Q: What does WC give for the (100) surface plane of trinickel aluminide (space group No. 59) (film 8.1 angstroms in thickness) (remark: doubtful: it includes the strain energy of another functional's geometry)?
A: The surface energy is 2.1 J/m2.

Q: What does HSE06 hybrid DFT give for the (010) surface plane of HgSn$_3$SbP (space group No. 11) (film 4.0 angstroms in thickness) (remark: doubtful: this k-mesh is coarse for a metal)?
A: The ionization energy is 4.5 eV.